Computed values

compound, space group, case, method, remark, result
HfAl2O5 with an amorphous structure, -, "reaction Al-O + HCl → Al-Cl + H-O of one molecule with one Al-O bond, one 1.8 Å bond screened for low saddle-point and product energies, nearest neighbours 4 O for the attacked Al and 3 Al for the leaving O, whose remaining bonds lie 120° and 131° from this one", rev-vdW-DF2 on r2SCAN+rVV10 geometries, the same calculation in r2SCAN+rVV10 missed its lab check on reaction energies; a learned potential made the glass; other bonds change too; the search is unsure in glasses with a metal; the molecule falls apart with no barrier; includes a lasting rearrangement of the glass, "ΔE_rxn (vs. free molecule + empty glass, negative = favourable) 0.02 eV"
product complex of the gas-phase ligand exchange Co(Me-amd)2 + SiH2Cl2 → Co(Me-amd)Cl + SiH2ClN(C(CH3)(NCH3))(CH3), -, "quartet; Me-amd: N,N'-dimethylacetamidinate", r2SCAN-D4//ωB97X-D3(BJ), not checked against measurements, relative enthalpy at 298 K (vs. separated reactants) -102.6 kJ mol⁻¹
product complex of the gas-phase protolysis Cu(hfac)(cod) + HCl → Cu(cod)Cl + Hhfac, -, "singlet; Hhfac: hexafluoroacetylacetone (enol), cod: 1,5-cyclooctadiene, hfac: hexafluoroacetylacetonate", ωB97M-V//ωB97X-D3(BJ), not checked against measurements, relative enthalpy at 298 K (vs. separated reactants) -27.7 kJ mol⁻¹
clean (010) surface of β-Ga2O3, -, "F atom (in F3Si; bonded to Si; one of 2 alike) of reacted SiF4 (split into F3Si (on Ga and O) and F (on Ga)), θ = 0.73 nm⁻²", r2SCAN+rVV10, "the surface is metastable, as it has a lower form; other products may be lower", internuclear distance of the fluorine-silicon bond 1.56 Å; Δz above the uppermost heavy atom of the adsorbate-free surface 3.1 Å
amorphous In-Ga-Zn oxide (In:Ga:Zn = 2:3:1), -, "O atom (bonded to 2 In and 1 Ga; 3.29 Å from the defect) at an O vacancy holding one H (charge -1; as H on metal; the missing O was bonded to 2 In and 2 Ga; nearest metals In at 1.6 Å, In at 2.1 Å, Ga at 2.2 Å, Ga at 2.3 Å and Zn at 3.4 Å)", LAK on r2SCAN geometries, "such values missed their lab check; a learned potential made the glass; metals trap two of the electrons, and in HSE06 such forms are almost never as stable as charge +1", ¹⁷O C_Q 3.72 MHz
reaction AlH(CH3)2* → Al(CH3)2* + H* on Al-terminated γ-TiAl(110) precovered with 10.2 CH3 per nm², -, periodic surface cell of 1.37 square nanometres, optB88-vdW//rev-vdW-DF2, "this method puts whole depositions too far uphill; the surface itself rearranges; an adsorbed state may be short-lived; it may split as it lands; a bond is so stretched that an adsorbate may be little more than its pieces; the layer rearranges into a higher form than its reference, and a lower one may exist; the layer rearranges into a lower form than its reference; the layer has a lower arrangement that the search missed; may include a further rebuilding of the surface", reaction energy at infinite separation of the adsorbed species 0.14 eV
corundum (Al2O3), -, "chlorine–lanthanum defect pair (Cl(O)–La(Al)), charge 0, spin 1/2, about C1 symmetry, nucleus: Al with 6 O at 1.85 to 2.11 Å, 2.95 Å from the atom with the most spin", PBEsol on HSE06 geometries, this charge is never the stable one; the isotropic part lacks core polarization, ²⁷Al isotropic hyperfine coupling constant 445 MHz; ²⁷Al anisotropic hyperfine constant b (A∥ = a + 2b) 9.29 MHz
Al4 As1 Sb3, #215, "cobalt interstitial, ordered phase of the alloy", DD-RSH-CAM, "a lower state may be missing; spin-orbit coupling matters here, and is left out; a less sure level; less sure for a partly filled d or f shell; this method missed its lab check", (+2/+1) double donor level above the valence band 0.36 eV; (+2/+1) double donor level below the conduction band 1.11 eV
amorphous oxide of In and Zn in the atomic ratio 1:2, -, "O atom (bonded to 3 In and 1 Zn; 3.19 Å from the defect) at an O vacancy holding one H (charge +1; as H on metal; the missing O was bonded to 2 In and 2 Zn; nearest metals Zn at 2.0 Å, In at 2.1 Å, Zn at 2.1 Å, In at 2.5 Å and Zn at 2.9 Å)", HSE06 on r2SCAN geometries, such values missed their lab check; a learned potential made the glass, ¹⁷O C_Q -3.62 MHz
amorphous In-Ga-Zn oxide (In:Ga:Zn = 1:1:4), -, metal with a share of the trapped electrons at an O vacancy holding one H (charge -1; with two electrons trapped on metals), LAK ΔSCF on r2SCAN geometries, "not checked against measurements; a learned potential made the glass; without the cell's charged background, about 0.2 eV higher per unit of positive charge; most sites may ionize in a larger cell; some sites include a lasting rearrangement of the glass; most sites are probably less stable than at charge +1", mean In 3d core-level binding-energy shift over 15 In sites (relative to the In mean in the defect-free film) -0.54 eV; In 3d binding energy minus its mean value in the defect-free film (minimum over 15 In sites) -0.97 eV; XPS binding-energy shift of In 3d from the indium average in the defect-free film (highest value among 15 sites where the probed atom is In) -0.01 eV; In 3d XPS binding-energy shift from the element's average in the defect-free film (mean over the 5 sites 3-fold coordinated by O) -0.53 eV; In 3d XPS binding-energy shift from the element's average in the defect-free film (mean over the 7 sites 4-fold coordinated by O) -0.59 eV; mean Zn 2p core-level binding-energy shift over 14 Zn sites (relative to the Zn mean in the defect-free film) -0.02 eV
reaction Ni(iPr-dad)2* → Ni(iPr-dad)* + iPr-dad* on Al/Ni-terminated NiAl(110) precovered with 0.6 iPr-dad per nm², -, "1.64 nm² cell, iPr-dad: 1,4-diisopropyl-1,4-diazabutadiene", harmonic transition-state theory on optB88-vdW//rev-vdW-DF2, "the same calculation in rev-vdW-DF2 missed its lab check on clean surfaces' barriers; the path may rise further; any barrier to entering the layer is left out; only an estimate, as no saddle converged; may be too fast, as any rise to the separated fragments isn't counted", "log10 of the reactive uptake coefficient at 300 °C, excluding site blocking by the layer -5.0"
amorphous oxide of In and Ga in the atomic ratio 1:1, -, "In atom (bonded to 5 O and 1 H; to 6 O without the defect; 2.09 Å from the defect) at an O vacancy with one H 3.3 Å away (charge -1; as H on metal; the missing O was bonded to 1 In and 2 Ga; the metals nearest to the vacant site are In at 1.5 Å, Ga at 1.7 Å, Ga at 2.7 Å, Ga at 3.5 Å and In at 3.7 Å)", HSE06 on r2SCAN geometries, "such values missed their lab check, which had only other elements; a learned potential made the glass; metals trap two of the electrons, and in HSE06 such forms are almost never as stable as charge +1", quadrupole coupling constant C_Q of ¹¹⁵In 227 MHz
amorphous In-Ga-Zn-O (In:Ga:Zn = 5:1:6), -, "O atom (bonded to 1 In and 3 Zn; 3.78 Å from the defect) at an O vacancy holding one H (charge +1; as H on metal; the missing O was bonded to 2 In and 2 Zn; nearest metals Zn at 1.7 Å, In at 2.0 Å, In at 2.6 Å, Zn at 2.8 Å and Zn at 3.0 Å)", HSE06 on r2SCAN geometries, such values missed their lab check; a learned potential made the glass, ¹⁷O C_Q -1.50 MHz
heavily doped AlAs (F-43m) with 3.12% substitution of Al by Be ([Be] = 6.8×10²⁰ cm⁻³), -, "non-SOC calculation, ordered array of neutral impurities, host at its undoped r2SCAN lattice constants", LAK on r2SCAN geometries, not checked against measurements, number of mobile holes per impurity atom 1
"fluorinated monoclinic HfO2(-111), with 18.3 F per nm²", -, "surface Hf atom (bonded to 4 F and O, and to N of the adsorbate; 0.1 Å above the adsorbate-free surface's top heavy atom) beside intact adsorbed Hf(NEtMe)4, coverage 0.76 per nm²", r2SCAN on r2SCAN+rVV10 geometries, "the surface is metastable, as it has a lower form; a bond of the surface opens", Bader charge on Hf in the ground state 2.67 e
substitutional N on an O site near the amorphous HfO2/amorphous InGa3Zn2O8 interface, -, "within a-HfO2, 1.1 Å beyond interface 1, first shell of 3 Hf", HSE06 hybrid DFT, one site in one model; a metastable level; includes a wider rearrangement of the stack; not converged with the cell's size; this method missed its lab check; includes rebonding, vertical trap level ET − EV(a-InGa3Zn2O8) for charge +2 → +1 4.05 eV; energy gained by relaxing the defect in charge state +1 from the geometry of charge state +2 1.65 eV; vertical trap level ET − EV(a-InGa3Zn2O8) for charge +1 → +2 0.70 eV; energy gained by relaxing the defect in charge state +2 from the geometry of charge state +1 1.71 eV; configuration coordinate displacement ΔQ for the +2/+1 transition 20.4 amu^½ Å
"(Be, Hf)-codoped w-GaN with Be on 8.33% and Hf on 8.33% of cation sites", -, "zero stress, one Ga40Be4Hf4N48 special quasirandom structure (SQS)", DFT (PBEsol), the same calculation in r2SCAN+rVV10 missed its lab check, ε∞ (E ⊥ c) 6.04; εzz^∞ (z ∥ c) 6.28
"3C-SiC:Se (F-43m, [Se] = 3.0×10²¹ cm⁻³, 6.25% of C sites)", -, "non-SOC calculation, ordered array of neutral impurities, host at its undoped r2SCAN lattice constants", r2SCAN meta-GGA, the same calculation in HSE06 missed its lab check, optical mass m_opt of the unperturbed host bands filled to the same electron concentration 0.464 m_0; rigid-band unscreened plasma energy of the pristine host at equal electron density 4.24 eV
ScF3 (100) facet at its site of sixfold coordination, -, "reaction Sc(CO)* + CO(g) → Sc(CO)2* at a top Sc atom (originally bonded to 6 F), in-plane supercell area: 1.62 nm2", r2SCAN+rVV10, not checked against measurements; a state may be metastable, ΔE_uptake of the ligand 0.19 eV
"4H-SiC(000-1), with one H on each top C atom", -, "etch step (*Si)3CH + CH3(g) → (*Si)3C• + CH4(g) (CH3• taking H), 0.98 nm² cell", HSE06-D3(BJ)//r2SCAN+rVV10, this method missed its lab check on barriers; on the hexagonally stacked one of this polytype's two terraces; semilocal DFT tends to lower or remove radicals' barriers, "intrinsic activation barrier (referenced to the adsorbed reactants) 0.31 eV; relative TS energy (separated reactants = 0) 0.16 eV; reverse barrier from the adsorbed products 0.62 eV; effective barrier (largest energy rise from an earlier to a later state along the pathway, including desorption) 0.31 eV"
"MIM structure with a monoclinic HfO2(010) dielectric, TiN(001) electrodes and 3.7 × 10¹⁴ cm⁻² of excess O", -, O atom (bonded to 1 Ti at 1.87 Å and 2 Hf at 2.07 to 2.27 Å; 2.0 Å from the defect's centre; 2.1 Å into the monoclinic HfO2(010) from the electrode's outer plane) at a Ti vacancy (in the electrode's outer plane) in a stack, PBEsol ΔSCF on r2SCAN geometries, atoms' shifts narrowly missed their lab check; one small model of the interface; includes a wider rearrangement of the stack; atoms move off their sites; the shift's zero is unsure by a few tenths of an eV, O 1s binding energy minus its mean over atoms 3 to 5.5 Å from the metal in monoclinic HfO2(010) without the defect -0.03 eV; initial-state O 1s binding-energy shift with respect to the mean peak position 3–5.5 Å from the metal in monoclinic HfO2(010) without the defect 0.36 eV; final-state binding-energy shift ΔE_final of O 1s w.r.t. the site average in pristine m-HfO2(010) at a distance of 3 to 5.5 Å from the metal -0.39 eV
clean Cu(100), -, "one impact of a neutral 50 eV Ar atom, at normal incidence, lateral offsets 0.95 Å and 1.75 Å from two Cu atoms at the top, surface at 0 K, at F_max on the projectile", r2SCAN molecular dynamics, "one trajectory, not a mean", force on the incident particle 72.0 eV/Å; separation between the projectile and its nearest Cu neighbour 1.36 Å; projectile depth below the topmost host atom (negative if above) -0.78 Å; projectile kinetic energy 25.67 eV
Cu(vtms) adsorbed on Al/Cu-terminated θ-CuAl2(101), -, "vtms: vinyltrimethylsilane, SiC5H12", rev-vdW-DF2, this method missed its lab check, "formation energy ΔEf with respect to solid copper and gaseous CH4, SiH4 and H2 2.29 eV"
SiO2 on the polar faces of 4H-SiC, -, C atom (bonded to 1 N at 1.54 Å and 3 Si at 1.92 to 2.08 Å; bonded to the added N; 1.3 Å into the 4H-SiC from the interface at the Si face (0001) of 4H-SiC) at a Si dangling bond (backed by three C) with N in place of the Si (charge +1; spin moment 1 μB; 1.2 Å into the 4H-SiC from the interface at the Si face (0001) of 4H-SiC) in a stack, HSE06 hybrid DFT, one small model of the interface, ground-state intrinsic atomic orbital charge q_IAO of C -0.61 e